compound, space group, system, functional, remark, result
RhCo(0 0 1), C2/m, 12.9 Å thick film, MACE-MPA-0 (machine-learned potential), -, specific surface energy 2.29 J/m2
Hf5Al2N3, R-3m, -, r²SCAN, -, "near-Fermi-level density of states (DOS, window half-width ≈ 0.4 eV) 0.312 states/eV per atom"
Mg3Se2Te, Cc, "(010) surface, 13.0 Å film", MGGAC, -, ionisation energy 6.71 eV
FeRh2In, Fm-3m, "(110) surface, 6.5 Å film", HSE06, -, calculated electronic band gap 0.00 eV
NaLiZnTe2, P3m1, "(11-20) surface, 13.3 Å film", PBEsol, -, specific surface energy 0.29 J/m2
Mn2FeMoO6, R3, "Cl substituting for O (site 1 of 2), 1 in 24", BEEF-vdW, doubtful, "near-Fermi-level density of states (DOS, window half-width ≈ 0.4 eV) 0.529 states/eV per atom; near-EF spin polarization -38.57 %; total magnetization of the cell 40.67 Bohr magnetons; maximum spin magnetic moment on a single atom 4.051 Bohr magnetons"
SnAl4O7, Pmn21, "point defect Bi(Sn), 1 in every 4 substituted", PBEsol, -, total magnetization of the cell 1 Bohr magnetons
chalcopyrite AgAlTe2, -, "point defect Cd(Ag), 1 in every 8 substituted", HSE06, doubtful: it includes the strain energy of another functional's geometry, energy of substitution 1.16 eV
CuZnCdInS4, I-4, -, HSE06, -, ΔHf -0.73 eV atom⁻¹
Au3Ag3Al2(10-10), P-62m, 6.3 Å thick film, HSE06, doubtful: it includes the strain energy of another functional's geometry, specific surface energy 1.07 J/m2
ordered BaZnGe0.5Sn0.5, P-6m2, -, PBEsol, -, "near-Fermi-level density of states (DOS, window half-width ≈ 0.4 eV) 0.409 states/eV per atom"
ordered Cd0.5Zn0.5S0.25Se0.75, Amm2, "point defect Al(Cd), 1 in every 8 substituted", PET-OMAD-S (machine-learned potential), -, energy of substitution -0.33 eV
wadsleyite (Mg2SiO4), Imma, "point defect Pt(Si), 1 in every 8 substituted", PBEsol, -, energy of substitution 10.43 eV
Rh5Sn7, I4mm, "point defect V(Rh)⁰ (10-fold site), 36-atom supercell, Sn-rich conditions", r2SCAN+rVV10, -, energy of formation 0.58 eV
RbTaSBr4, C2, "point defect Br(S)⁰, 28-atom cell, μi = μi(pure element)", HSE06+D3(BJ), doubtful: it includes the strain energy of another functional's geometry, energy of formation 0.10 eV
B3AlNAs2P, Amm2, -, r²SCAN, -, ΘD (elastic) 752.8 K
InAl3B2As6, P1, "Zn substituting for B (site 1 of 2), 1 in 8", HSE06, doubtful: it includes the strain energy of another functional's geometry, energy of substitution -1.79 eV
Au7AgGa2Sb2, I4/mmm, -, PBEsol, -, "near-Fermi-level density of states (DOS, window half-width ≈ 0.4 eV) 0.383 states/eV per atom"
ordered Ba2Sn0.5Ge0.5P2, P21, -, r²SCAN, -, mean bond length at the Ge site for 3-fold coordination 2.417 Å; mean bond length at the Sn site for 3-fold coordination 2.535 Å
ordered Cd0.5Hg0.5Se0.75Te0.25, P1, "point defect V(Se)⁰ (site 3 of 3), 32-atom cell, μi = μi(pure element)", HSE06, doubtful: it includes the strain energy of another functional's geometry, energy of formation 1.72 eV
Zr3PdNi3As4, Pm, "point defect V(As)⁰ (next to 2 Ni, 2 Pd and 3 Zr), 33-atom cell, μi = μi(pure element)", PBEsol, -, energy of formation 3.21 eV
TaWSi, -, "(010) surface slab, thickness ≈ 9 Å, indexed as {100} in the underlying tetragonal cell, Zr substituted for the outermost Ta", PBEsol, -, "near-Fermi-level density of states (DOS, window half-width ≈ 0.2 eV) 0.880 states/eV per atom"
Sc2Co3Ga(10-10), P63/mmc, 12.9 Å thick film, HISS, -, calculated electronic band gap 0.00 eV
La3RuIn, -, "(10-10) surface slab, slab thickness of about 13 Å, surface indexed in the ordered cell", HSE06, -, work function Φ 2.90 eV